DD-RSH-CAM predicts that Sr on Zr's site in ZrO2 [Pca21] (remark: this charge state isn't settled) has a minimum Sr–O interatomic distance in charge state -2 of 2.27 Å and a distance of the Sr atom from the lattice site, charge -2 of 0.11 Å.

r²SCAN predicts that strontium incorporated on the tin sublattice in Zn2SnO4 [#91] (remark: this charge state isn't settled) has a minimum Sr–O interatomic distance in charge state +1 of 2.25 Å and a distance of the Sr atom from the lattice site, charge +1 of 0.71 Å.

HSE06 gives strontium incorporated on the tantalum sublattice in B-Ta2O5 [#15] a minimum Sr–O interatomic distance in charge state +3 of 2.29 Å, a distance of the Sr atom from the lattice site, charge +3 of 0.42 Å, a minimum Sr–O interatomic distance in charge state +1 of 2.27 Å, a distance of the Sr atom from the lattice site, charge +1 of 0.44 Å, a minimum Sr–O interatomic distance in charge state -1 of 2.30 Å and a distance of the Sr atom from the lattice site, charge -1 of 0.46 Å.

DD-RSH-CAM predicts that strontium incorporated on the silicon sublattice in alpha-quartz SiO2 (remark: this charge state isn't settled) has a minimum Sr–O interatomic distance in charge state +4 of 2.38 Å, a distance of the Sr atom from the lattice site, charge +4 of 2.32 Å, a minimum Sr–O interatomic distance in charge state +3 of 2.16 Å, a distance of the Sr atom from the lattice site, charge +3 of 1.92 Å, a minimum Sr–O interatomic distance in charge state +1 of 2.22 Å and a distance of the Sr atom from the lattice site, charge +1 of 1.71 Å.